First-principles data

Q: What does DFT (r2SCAN) give for the neutral Cu interstitial (Cuᵢ) in sodium oxide (NaO) (P6₃/mmc) (calculated in a cell of 32 atoms)?
A: The calculated largest gap near EF is 1.893 eV and the calculated HOMO-LUMO gap is 0.056 eV.

Task: estimate the PET-OMat-S+D3(BJ) (machine-learned potential) result for Cd₃Zn₂S₃Te₂ (I4̄m2).
Answer: bulk modulus B0 54 GPa

Q: What does PET-MAD-S 1.6 (machine-learned potential) give for a neutral vacant Te site (VTe) (site 6 of 6) in ordered Hg₀.₅Zn₀.₅Te (P1) (24-atom supercell, elemental reference states)?
A: The E_form is 1.57 eV.

Q: What does PET-OMat-S (machine-learned potential) give for Nb substituting for In in chalcopyrite AgInSe2 (I-42d) (1 in 8)?
A: The substitutional energy is 0.86 eV.

Q: What does PET-OMat-S (machine-learned potential) give for the Hf-Zr-Co-Zn compound HfZr₃Co₄Zn₄ (Cm)?
A: The modulus of rigidity (Hill average) is 56.87 GPa, the aggregate Young's modulus Y (VRH) is 149.6 GPa, the highest Γ-point phonon frequency of the simulation cell is 245.0 cm^-1, the formation energy referenced to the Cmcm phases of ZrCoZn and HfCoZn is 0.964 meV/atom, the Poisson's ratio (Hill) is 0.316 and the longitudinal acoustic velocity (polycrystalline average) is 4.968 km s⁻¹.

Q: What does hybrid DFT (HSE06) give for the V₂CGe MAX phase (112̄0) surface (4.5 Å thick)?
A: The DOS near EF (about ±0.2 eV) is 0.414 states/eV per atom.

Q: What does hybrid DFT (HSE06) give for a neutral vacant Au site (VAu) (site 1 of 7) in Pd-Au-In compound PdAu₁₄In (Amm2) (calculated in a cell of 32 atoms)?
A: The DOS near EF (about ±0.4 eV) is 0.225 states/eV per atom.

Task: estimate the vdW-DF3-opt2 result for the (110) surface plane of Zr-Pd-Ni-Sn compound ZrPdNiSn (F4̄3m) (9.1 Å thick).
Answer: DOS near EF (about ±0.2 eV) 0.720 states/eV per atom